DFT results

Calculations on orthorhombic CsBeMnSe₃ [#63] with r2SCAN+rVV10 yield a per-atom electron population of the occupied Cs(5p) states of 6.0, a barycentre of the filled part of the Cs 5p band referenced to the Fermi energy of -8.96 eV, a per-atom electron population of the occupied Mn(3d) states of 5.3, a barycentre of the filled part of the Mn 3d band referenced to the Fermi energy of -3.50 eV, a per-atom electron population of the occupied Se(4p) states of 4.7 and a barycentre of the filled part of the Se 4p band referenced to the Fermi energy of -2.86 eV.
Calculations on orthorhombic NaLi₂AgS₂ [#72] with r2SCAN meta-GGA yield a per-atom electron population of the occupied Ag(4d) states of 9.8, a silver 4d band centre (filled states only, valence band top at zero) of -3.43 eV, a per-atom electron population of the occupied S(3p) states of 5.3 and a sulfur 3p band centre (filled states only, valence band top at zero) of -1.74 eV.
Calculations on BaYAgSeS2 [Cmcm] with r2SCAN+rVV10 yield a per-atom electron population of the occupied Ag(4d) states of 9.8, a silver 4d band centre (filled states only, valence band top at zero) of -3.96 eV, a per-atom electron population of the occupied Ba(5p) states of 6.0, a barium 5p band centre (filled states only, valence band top at zero) of -12.72 eV, a per-atom electron population of the occupied Y(4d) states of 1.8 and a per-atom electron population of the occupied Se(4p) states of 5.0.
With r2SCAN meta-GGA, we obtain for Pd8Ge2Sb [C2/m] a per-atom electron population of the occupied Sb(5s) states of 1.5, a barycentre of the filled part of the Sb 5s band referenced to the Fermi energy of -10.33 eV, a per-atom electron population of the occupied Sb(5p) states of 3.2 and a barycentre of the filled part of the Sb 5p band referenced to the Fermi energy of -4.35 eV.
Calculations on monoclinic BaPt(PO₄)₂ [#12] with r2SCAN meta-GGA yield a per-atom electron population of the occupied Ba(5p) states of 6.0, a barium 5p band centre (filled states only, valence band top at zero) of -11.05 eV, a per-atom electron population of the occupied Pt(5d) states of 7.6, a platinum 5d band centre (filled states only, valence band top at zero) of -3.88 eV, a per-atom electron population of the occupied P(3p) states of 1.1 and a phosphorus 3p band centre (filled states only, valence band top at zero) of -5.86 eV.
Calculations on triclinic KHg₂RhBr₈ [#2] with r2SCAN+rVV10 yield a per-atom electron population of the occupied Br(4p) states of 5.4 and a bromine 4p band centre (filled states only, valence band top at zero) of -2.08 eV.
Calculations on orthorhombic Sr₂PdSb₃ [#25] with r2SCAN+rVV10 yield a per-atom electron population of the occupied Pd(4d) states of 9.5, a barycentre of the filled part of the Pd 4d band referenced to the Fermi energy of -2.92 eV, a per-atom electron population of the occupied Sb(5s) states of 1.8, a barycentre of the filled part of the Sb 5s band referenced to the Fermi energy of -9.23 eV, a per-atom electron population of the occupied Sb(5p) states of 3.9 and a barycentre of the filled part of the Sb 5p band referenced to the Fermi energy of -2.63 eV.
Calculations on triclinic Ag₉Si₂O₈(NO₃) [#1] with r2SCAN meta-GGA yield a per-atom electron population of the occupied Ag(4d) states of 9.8, a silver 4d band centre (filled states only, valence band top at zero) of -2.54 eV, a per-atom electron population of the occupied Si(3p) states of 0.9, a silicon 3p band centre (filled states only, valence band top at zero) of -5.21 eV, a per-atom electron population of the occupied N(2p) states of 1.8 and a nitrogen 2p band centre (filled states only, valence band top at zero) of -9.28 eV.
With r2SCAN meta-GGA, we obtain for monoclinic CaNbSi₂O₇ [#5] a per-atom electron population of the occupied Nb(4d) states of 2.8, a niobium 4d band centre (filled states only, valence band top at zero) of -5.16 eV, a per-atom electron population of the occupied Si(3p) states of 0.9, a silicon 3p band centre (filled states only, valence band top at zero) of -7.54 eV, a per-atom electron population of the occupied O(2p) states of 5.1 and an oxygen 2p band centre (filled states only, valence band top at zero) of -5.90 eV.
Calculations on monoclinic Ba₂Au₂Bi₃ [#12] with r2SCAN+rVV10 yield a per-atom electron population of the occupied Bi(6p) states of 3.7 and a barycentre of the filled part of the Bi 6p band referenced to the Fermi energy of -2.57 eV.
With r2SCAN+U, we obtain for orthorhombic Na₂CoGeO₄ [#31] a per-atom electron population of the occupied Co(3d) states of 7.2, a cobalt 3d band centre (filled states only, valence band top at zero) of -2.62 eV, a per-atom electron population of the occupied Ge(4s) states of 0.5, a germanium 4s band centre (filled states only, valence band top at zero) of -7.43 eV, a per-atom electron population of the occupied Ge(4p) states of 1.0 and a germanium 4p band centre (filled states only, valence band top at zero) of -4.54 eV.
Calculations on monoclinic Y₃Ti₃O₈Se₂ [#11] with r2SCAN+U yield a per-atom electron population of the occupied Y(4d) states of 1.2, an yttrium 4d band centre (filled states only, valence band top at zero) of -4.02 eV, a per-atom electron population of the occupied Ti(3d) states of 2.0, a titanium 3d band centre (filled states only, valence band top at zero) of -4.97 eV, a per-atom electron population of the occupied O(2p) states of 4.9 and an oxygen 2p band centre (filled states only, valence band top at zero) of -4.80 eV.
With r2SCAN meta-GGA, we obtain for monoclinic Sr₃Zn₂Ge₂ [#12] a per-atom electron population of the occupied Zn(3d) states of 10, a barycentre of the filled part of the Zn 3d band referenced to the Fermi energy of -7.47 eV, a per-atom electron population of the occupied Ge(4s) states of 1.7, a barycentre of the filled part of the Ge 4s band referenced to the Fermi energy of -8.02 eV, a per-atom electron population of the occupied Ge(4p) states of 3.9 and a barycentre of the filled part of the Ge 4p band referenced to the Fermi energy of -1.78 eV.
Calculations on monoclinic Cs₂BaThSe₄ [#10] with r2SCAN+rVV10 yield a per-atom electron population of the occupied Cs(5p) states of 6.0, a cesium 5p band centre (filled states only, valence band top at zero) of -8.07 eV, a per-atom electron population of the occupied Ba(5p) states of 6.0, a barium 5p band centre (filled states only, valence band top at zero) of -11.85 eV, a per-atom electron population of the occupied Th(6d) states of 2.2 and a per-atom electron population of the occupied Th(5f) states of 0.6.
With r2SCAN+rVV10, we obtain for CsRbPdI4 [Pmmm] a per-atom electron population of the occupied I(5p) states of 5.4 and an iodine 5p band centre (filled states only, valence band top at zero) of -1.54 eV.
Calculations on K2TlAgBr4 [Cmcm] with r2SCAN+rVV10 yield a per-atom electron population of the occupied K(3p) states of 6.0, a potassium 3p band centre (filled states only, valence band top at zero) of -11.90 eV, a per-atom electron population of the occupied Tl(6s) states of 2.0, a thallium 6s band centre (filled states only, valence band top at zero) of -3.50 eV, a per-atom electron population of the occupied Tl(6p) states of 0.8 and a per-atom electron population of the occupied Ag(4d) states of 9.9.
Calculations on NaCrHf2F11 [P-1] with r2SCAN+U yield a per-atom electron population of the occupied Cr(3d) states of 4.2, a chromium 3d band centre (filled states only, valence band top at zero) of -1.62 eV, a per-atom electron population of the occupied Hf(5d) states of 1.4, a hafnium 5d band centre (filled states only, valence band top at zero) of -7.44 eV, a per-atom electron population of the occupied F(2p) states of 5.6 and a fluorine 2p band centre (filled states only, valence band top at zero) of -6.32 eV.
With r2SCAN+rVV10, we obtain for monoclinic C₁₁H₁₈INO₆ [#4] a per-atom electron population of the occupied C(2p) states of 2.6, a carbon 2p band centre (filled states only, valence band top at zero) of -5.08 eV, a per-atom electron population of the occupied H(1s) states of 0.7, a hydrogen 1s band centre (filled states only, valence band top at zero) of -5.06 eV, a per-atom electron population of the occupied O(2p) states of 4.5 and an oxygen 2p band centre (filled states only, valence band top at zero) of -3.35 eV.
With r2SCAN+rVV10, we obtain for trigonal SnGe₂Se₃ [#156] a per-atom electron population of the occupied Se(4p) states of 4.4 and a selenium 4p band centre (filled states only, valence band top at zero) of -3.58 eV.
Calculations on hexagonal HfRe₂ [#194] with r2SCAN meta-GGA yield a per-atom electron population of the occupied Hf(5d) states of 3.0, a barycentre of the filled part of the Hf 5d band referenced to the Fermi energy of -2.70 eV, a per-atom electron population of the occupied Re(5d) states of 5.9 and a barycentre of the filled part of the Re 5d band referenced to the Fermi energy of -3.29 eV.
With r2SCAN meta-GGA, we obtain for monoclinic KCoTiS₃ [#11] a per-atom electron population of the occupied K(3p) states of 6.0, a potassium 3p band centre (filled states only, valence band top at zero) of -14.45 eV, a per-atom electron population of the occupied Co(3d) states of 7.6, a cobalt 3d band centre (filled states only, valence band top at zero) of -2.50 eV, a per-atom electron population of the occupied Ti(3d) states of 2.7 and a titanium 3d band centre (filled states only, valence band top at zero) of -3.11 eV.
With r2SCAN meta-GGA, we obtain for hexagonal TiTa₃Se₆ [#182] a per-atom electron population of the occupied Ti(3d) states of 2.8, a barycentre of the filled part of the Ti 3d band referenced to the Fermi energy of -2.49 eV, a per-atom electron population of the occupied Ta(5d) states of 4.1, a barycentre of the filled part of the Ta 5d band referenced to the Fermi energy of -3.21 eV, a per-atom electron population of the occupied Se(4p) states of 4.4 and a barycentre of the filled part of the Se 4p band referenced to the Fermi energy of -4.32 eV.
With r2SCAN meta-GGA, we obtain for tetragonal HfNbSn₄ [#140] a per-atom electron population of the occupied Sn(5p) states of 2.6 and a barycentre of the filled part of the Sn 5p band referenced to the Fermi energy of -2.66 eV.
Calculations on tetragonal Ba₂CuSbO₆ [#139] with r2SCAN meta-GGA yield a per-atom electron population of the occupied Sb(5p) states of 1.1, a barycentre of the filled part of the Sb 5p band referenced to the Fermi energy of -4.92 eV, a per-atom electron population of the occupied O(2p) states of 5.2 and a barycentre of the filled part of the O 2p band referenced to the Fermi energy of -2.29 eV.
Calculations on triclinic C₇H₆BFO₂ [#2] with r2SCAN+rVV10 yield a per-atom electron population of the occupied C(2p) states of 2.8, a carbon 2p band centre (filled states only, valence band top at zero) of -4.38 eV, a per-atom electron population of the occupied H(1s) states of 0.6, a hydrogen 1s band centre (filled states only, valence band top at zero) of -5.58 eV, a per-atom electron population of the occupied B(2p) states of 1.3 and a boron 2p band centre (filled states only, valence band top at zero) of -4.66 eV.
Calculations on La2Mg4FePt [Amm2] with r2SCAN meta-GGA yield a per-atom electron population of the occupied La(5d) states of 2.8, a barycentre of the filled part of the La 5d band referenced to the Fermi energy of -1.80 eV, a per-atom electron population of the occupied La(4f) states of 0.2, a barycentre of the filled part of the La 4f band referenced to the Fermi energy of -1.43 eV, a per-atom electron population of the occupied Fe(3d) states of 6.8 and a barycentre of the filled part of the Fe 3d band referenced to the Fermi energy of -2.34 eV.
Calculations on In [P4132] with r2SCAN meta-GGA yield a per-atom electron population of the occupied In(5s) states of 1.3, a barycentre of the filled part of the In 5s band referenced to the Fermi energy of -4.53 eV, a per-atom electron population of the occupied In(5p) states of 1.7 and a barycentre of the filled part of the In 5p band referenced to the Fermi energy of -3.58 eV.
With r2SCAN meta-GGA, we obtain for Np3HfZr2N6 [C2/m] a per-atom electron population of the occupied Zr(4d) states of 2.3, a barycentre of the filled part of the Zr 4d band referenced to the Fermi energy of -3.66 eV, a per-atom electron population of the occupied N(2p) states of 4.0 and a barycentre of the filled part of the N 2p band referenced to the Fermi energy of -4.38 eV.
Calculations on FrCoF4 [P-1] with r2SCAN+U yield a per-atom electron population of the occupied Co(3d) states of 6.6, a cobalt 3d band centre (filled states only, valence band top at zero) of -4.32 eV, a per-atom electron population of the occupied F(2p) states of 5.7 and a fluorine 2p band centre (filled states only, valence band top at zero) of -2.18 eV.
Calculations on CrVO4-type InPO₄ [#63] with r2SCAN meta-GGA yield a per-atom electron population of the occupied In(5s) states of 0.5, an indium 5s band centre (filled states only, valence band top at zero) of -6.10 eV, a per-atom electron population of the occupied In(5p) states of 0.7, an indium 5p band centre (filled states only, valence band top at zero) of -4.43 eV, a per-atom electron population of the occupied P(3p) states of 1.0 and a phosphorus 3p band centre (filled states only, valence band top at zero) of -4.82 eV.
With r2SCAN meta-GGA, we obtain for cubic Ni₄AuS₈ [#216] a per-atom electron population of the occupied Ni(3d) states of 8.5, a barycentre of the filled part of the Ni 3d band referenced to the Fermi energy of -3.27 eV, a per-atom electron population of the occupied Au(5d) states of 9.4, a barycentre of the filled part of the Au 5d band referenced to the Fermi energy of -4.76 eV, a per-atom electron population of the occupied S(3p) states of 4.5 and a barycentre of the filled part of the S 3p band referenced to the Fermi energy of -4.19 eV.
Calculations on orthorhombic Y₃ScSe₄ [#65] with r2SCAN meta-GGA yield a per-atom electron population of the occupied Y(4d) states of 2.2, a per-atom electron population of the occupied Sc(3d) states of 2.0, a barycentre of the filled part of the Sc 3d band referenced to the Fermi energy of -2.93 eV, a per-atom electron population of the occupied Se(4p) states of 4.6 and a barycentre of the filled part of the Se 4p band referenced to the Fermi energy of -5.32 eV.